First-principles data

Calculations on a neutral Se vacancy (6-fold site) in MgY3Sc3Se8 in No. 166 (30-atom cell) with r2SCAN yield a mean outward shift of the defect site's first shell of neighbours of -0.011 Å and a largest shift of a host atom of 0.086 Å.